Computed values

RPBE at r2SCAN's lattice run on rhombohedral LaAlO3, Ca–H complex (Ca_La–H_i), q = 0, point group C1 finished: bond length r(H–O) in the defect centre = 0.992 Å, H···O distance from the defect H atom to the nearest acceptor it points toward = 1.733 Å